First-principles data

Calculations on the dissociation of cyclo[C(CO)CHCHCHCH]* into cyclo[CCHCHCHCH]* and CO* on Rh(211) with rev-vdW-DF2 (remark: this method missed its lab check) yield an energy barrier for the surface reaction from the adsorbed initial state of 0.70 eV and a TS energy vs. gas-phase reactant of -3.09 eV.
Calculations on Si2H6 on Ru/Si-terminated RuSi(110) (CsCl prototype) with detailed balance with unit sticking on rev-vdW-DF2 (remark: this method missed its lab check on binding energies; an adsorbate has partly split) yield a base-10 logarithm of the desorption rate constant in s⁻¹ at 200 °C of -12.1, a base-10 logarithm of the desorption rate constant in s⁻¹ at 300 °C of -6.9 and a base-10 logarithm of the desorption rate constant in s⁻¹ at 400 °C of -3.3.
Calculations on In_W in free-standing monolayer 2H-WSe2 with dielectric-dependent range-separated hybrid r2SCAN (remark: such values missed their lab check) yield a (+/0) defect level above the top of the valence band of 0.32 eV, a (+/0) defect level below the bottom of the conduction band of 2.25 eV, a CTL (+1/0) w.r.t. vacuum of -5.44 eV, a (0/-) defect level above the top of the valence band of 1.47 eV, a (0/-) defect level below the bottom of the conduction band of 1.11 eV and a CTL (0/-1) w.r.t. vacuum of -4.30 eV.
Calculations on Cu on Zn's site next to a vacancy of Zn in wurtzite ZnO in P63mc (charge -1, spin 1, about Cs symmetry, nucleus: O with 1 Cu at 1.82 Å and 2 Zn at 1.94 Å, 1.82 Å from the atom with the most spin) with DD-PBE0 on HSE06 geometries yield an isotropic ¹⁷O hyperfine constant A_iso of -17.0 MHz, a ¹⁷O anisotropic hfi parameter (A∥ − a)/2 of -28.2 MHz, a ¹⁷O quadrupolar coupling constant CQ of -5.09 MHz and an atomic spin population (Voronoi partitioning) of 0.408 electrons.
Calculations on the P_C–N_i complex in 4H-SiC in P63mc (4H polytype, charge 0, on the C site with 4 Si at 1.88 to 1.90 Å, atom: P with 4 Si at 2.13 to 2.16 Å, part of the defect) with HSE06 ΔSCF on r2SCAN geometries (remark: such values missed their lab check, which had only other elements) yield a P 2p core-level binding energy shift relative to substitutional P on the Si site in charge state +1 of -3.61 eV.
With r2SCAN on HSE06 geometries, we obtain for B on Ga's site next to a vacancy of Ga in wurtzite GaN in P63mc (charge -2, spin 1/2, about C1 symmetry, nucleus: Ga with 4 N at 1.93 to 1.99 Å, 4.36 Å from the atom with the most spin) (remark: the isotropic part lacks core polarization; in a test radical the isotropic part was over 25% off the all-electron value) a ⁶⁹Ga isotropic hyperfine coupling of 39.8 MHz and a ⁶⁹Ga anisotropic hyperfine parameter b (A∥ = a + 2b) of 7.13 MHz.
Calculations on a peroxo species hosting self-trapped holes (charge state +2) in amorphous In-Ga-Zn-O (cation composition 3:1:2) (within a few Å of an O site at EV, initially d(O–Zn) = 1.96 Å and d(O–In) = 2.05, 2.07 Å, EF = EC, vs. pristine film) with HSE06 (remark: a learned potential made the glass; not checked against measurements, and a related check on crystals missed; one site in one model) yield an E_form, charge state +2 of 2.74 eV.
With a collision-limit estimate on ωB97M(2)//PBE0-D3(BJ), we obtain for the gas-phase reaction [YI3]2 → 2 YI3 (remark: not checked against measurements) an upper-bound log10 k(p→∞) at 200 °C, with k in s⁻¹ of -3.8, an upper-bound log10 k(p→∞) at 300 °C, with k in s⁻¹ of 0.2 and an upper-bound log10 k(p→∞) at 400 °C, with k in s⁻¹ of 3.0.